Task: estimate the r2SCAN+rVV10 result for monoclinic ordered Ba$_{3}$BiI$_{0.5}$Br$_{1.5}$ (#12).
Answer: d$_{NN}$(Ba–Bi) 3.37 Å, d$_{NN}$(Ba–Br) 3.37 Å and d$_{NN}$(Ba–I) 3.50 Å

Q: What does DFT (r2SCAN) give for tetragonal Sn$_{3}$RhBa (#107)?
A: The interband part of Im ε(ω) at a photon energy of 3 eV is 12 and the interband part of Im ε(ω) at a photon energy of 5 eV is 7.7.

Q: What does r2SCAN+rVV10 give for tetragonal Ga$_{3}$CuAs$_{2}$Te$_{2}$ (#115)?
A: The mean Bader charge on copper atoms is 0.19 e, the mean Bader charge on gallium atoms is 0.73 e, the mean Bader charge on arsenic atoms is -0.74 e and the mean Bader charge on tellurium atoms is -0.45 e.

Task: estimate the DFT (r2SCAN) result for monoclinic CuBiS$_{2}$ (#6).
Answer: E(VB) − E(VB−1) 0.23 eV

Task: estimate the r2SCAN+rVV10 result for FrK4I5 (Immm).
Answer: hole effective mass along the b axis 0.89 m0, a-axis hole effective mass 4.4 m0 and m$_{h}$* along c 5.6 m0

Task: estimate the r2SCAN shifted to the HSE06 gap result for NaNdS2 (R-3m).
Answer: refractive index n (λ → ∞) 2.23, optical permittivity ε$_{opt}$ 4.99, refractive index at a wavelength of 589 nm 2.35, optical birefringence (λ → ∞) 0.121, birefringence at 589 nm 0.148 and constringence 14

Task: estimate the hybrid DFT (HSE06) result for KZnP (P-6m2).
Answer: calculated minimum direct band gap 1.75 eV and bandgap calculated with spin–orbit coupling (SOC) 1.64 eV

Task: estimate the DFT (r2SCAN) result for monoclinic V$_{5}$NaSe$_{8}$ (#8).
Answer: magnetic moment per atom 0.71 μ_B/atom

Task: estimate the DFT (r2SCAN) result for triclinic NiCoZr$_{2}$ (#2).
Answer: V$_{zz}$ at the Co nucleus 4.14 ×10²¹ V/m², EFG asymmetry parameter η at the Co site 0.32, Co quadrupolar coupling magnitude 42.0 MHz, max. NQR freq. (Co) 8.91 MHz, V$_{zz}$ at the Ni nucleus 3.47 ×10²¹ V/m² and EFG asymmetry parameter η at the Ni site 0.37

Q: What does r2SCAN+U give for orthorhombic MnEuRbO$_{3}$ (#63)?
A: The V$_{zz}$ at the Rb nucleus is 4.06 ×10²¹ V/m², the EFG asymmetry parameter η at the Rb site is 0.14, the Rb quadrupolar coupling magnitude is 13.1 MHz, the max. NQR freq. (Rb) is 6.57 MHz, the V$_{zz}$ at the Mn nucleus is -8.21 ×10²¹ V/m² and the EFG asymmetry parameter η at the Mn site is 0.65.

Task: estimate the DFT (r2SCAN) result for trigonal Ga$_{2}$AgPd$_{2}$Sc (#164).
Answer: real part ε$_{1}$ of the complex permittivity for 633 nm light -9.1 and Im(ε) at 633 nm 11

Task: estimate the GW (G0W0@r2SCAN) result for monoclinic CdMg$_{2}$Se$_{3}$ (#9).
Answer: calculated band gap 3.55 eV

Q: What does r2SCAN+rVV10 give for monoclinic TmNdK$_{2}$S$_{4}$ (#10)?
A: The E(VB) − E(VB−1) is 0.00 eV.

Q: What does DFT (r2SCAN) give for cubic MoWVTi (#216)?
A: The magnetic moment per atom is 0.00 μ_B/atom.

Q: What does DFT (r2SCAN) give for MgTaIrZn (F-43m)?
A: The E above hull is 98 meV/atom, the cohesive energy is 4.94 eV atom⁻¹, the crystal density is 12.38 g cm⁻³ and the formation enthalpy with spin-orbit coupling is -0.378 eV atom⁻¹.

Task: estimate the DFT (r2SCAN) result for orthorhombic Rh$_{2}$VYSb$_{2}$ (#31).
Answer: d$_{NN}$(V–Rh) 2.34 Å, d$_{NN}$(Rh–Sb) 2.58 Å and d$_{NN}$(Y–Rh) 2.82 Å